α-NaS in P-62m was studied in PBEsol+D3 (remark: doubtful: it includes the strain energy of another functional's geometry), where its E_f equals -0.9 eV per atom. In the lab, it shows a formation enthalpy of -397 kJ/mol for Na2S2 (298 K).
Y2Pt2BiSb in No. 160 was studied in MACE-MPA-0 (machine-learned potential), where its E_f equals -1.1 eV per atom.
In2TeS in R-3m was studied in r²SCAN, where its E_f equals -0.4 eV per atom.
TaTiN2 in P-6 was studied in PET-OMAD-S (machine-learned potential), where its E_f equals -1.5 eV per atom.
Si3C2Ge in No. 36 was studied in PET-MAD-S 1.6 (machine-learned potential), where its E_f equals 0.1 eV per atom.
Lu2F3Cl3 in No. 187 was studied in BLYP (remark: doubtful: it includes the strain energy of another functional's geometry), where its E_f equals -2.8 eV per atom.
strontium titanate in No. 99 was studied in PBEsol, where its E_f equals -3.3 eV per atom. Measurements on SrTiO3 (cubic, Pm-3m) find a formation enthalpy of -1670.7 kJ/mol, or -3.4631 eV/atom (298 K).
Within LDA, Si4C3Ge in No. 156 (remark: doubtful: it includes the strain energy of another functional's geometry) is found to have an E_f of 0.0 eV per atom.
Within PBEsol, AuZn4Al5 in No. 8 is found to have an E_f of 0.0 eV per atom.
Within PET-OMAD-S (machine-learned potential), WMo3 in No. 51 is found to have an E_f of 0.0 eV per atom.
tantalum phosphide in No. 187 was studied in PET-OMat-S (machine-learned potential), where its E_f equals -0.9 eV per atom.
Within PBEsol, Mo5Ag2 in No. 69 is found to have an E_f of 0.3 eV per atom.
Within PET-OMat-S+D3(BJ) (machine-learned potential), YGa2InN4 in No. 25 is found to have an E_f of -0.5 eV per atom.
Within SevenNet-0 (machine-learned potential), GaInSb2 in No. 12 is found to have an E_f of 0.0 eV per atom.
Sn6SbAs3 in R-3m was studied in PET-OMat-S (machine-learned potential), where its E_f equals 0.2 eV per atom.
Within SCAN, Zn3S2Se in No. 8 (remark: doubtful: it includes the strain energy of another functional's geometry) is found to have an E_f of -0.9 eV per atom.
MnAl2B6 in C2/m was studied in PW91 (remark: doubtful: it includes the strain energy of another functional's geometry), where its E_f equals -0.1 eV per atom.
Within PBE, Ta3VC4 in P21/m (remark: doubtful: it includes the strain energy of another functional's geometry) is found to have an E_f of -0.6 eV per atom.
CdZn3S2Te2 in No. 38 (Ima2 order) was studied in PBE (remark: doubtful: it includes the strain energy of another functional's geometry), where its E_f equals -0.5 eV per atom.
Within r²SCAN, LiCdSn in No. 194 (remark: doubtful: it includes the strain energy of another functional's geometry) is found to have an E_f of -0.2 eV per atom.
CoNbSi2 in No. 47 was studied in PET-OMat-S (machine-learned potential), where its E_f equals -0.3 eV per atom.
Within PET-MAD-S 1.6 (machine-learned potential), CdCaF4 in No. 65 is found to have an E_f of -3.3 eV per atom.
Within PET-MAD-S 1.6 (machine-learned potential), Lu3InN4 in No. 12 (C2/m order with 46% unlike pairs) is found to have an E_f of -1.6 eV per atom.
CsAuC2N2 in R-3 was studied in PBEsol, where its E_f equals 0.0 eV per atom.